Q: What does ωB97M-V//r2SCAN+rVV10 give for the reaction Mo(CO)6 → Mo(CO)5* + CO on amorphous SiO2 with 4.1 F per nm² (1.45 nm² cell) (remark: not checked against measurements; one patch of a glass that a learned potential made; the slab has a lower form)?
A: The reaction energy to the adsorbed products, relative to the separated reactants is 0.71 eV, the overall reaction energy, separated reactants to separated products is 0.83 eV and the gaseous product desorption energy is 0.13 eV.

Task: estimate the transition-state theory on rev-vdW-DF2//r2SCAN+rVV10 result for the reaction O-H* + HfCl4 → O-HfCl3* + HCl at a full inhibitor layer of aniline (bound by aniline + OH* → C6H6N* + H2O; 4.3 per nm²), less one molecule per cell, on amorphous InGaZnO₄ with 6.9×10¹⁴ OH/cm² (A = 1.16 nm², P = 10 Pa) (remark: not checked against measurements; from a constrained structure, not a true saddle; one patch of a glass that a learned potential made; the slab has a lower form; with estimated vibrations).
Answer: log10(net TOF / s⁻¹) at 150 °C, without competing reactions -0.1, log10(net TOF / s⁻¹) at 250 °C, without competing reactions -0.5 and log10(net TOF / s⁻¹) at 350 °C, without competing reactions -0.7